DFT results

Compound, System, Functional, Bader charge of the reacting Y atom at the transition state [e]
α-cristobalite SiO2(101) surface with a single-silanol density of 4.9 nm⁻², "reaction O-Y(MeCp)2* + O3 → O-Y(MeCp)(MeCpO3)* (oxidant's insertion; following O-H* + Y(MeCp)3 → O-Y(MeCp)2* + MeCpH; the grafted Y is bonded to one O and one OH of the surface), periodic surface cell, 1.63 nm²", r2SCAN+rVV10, 2.07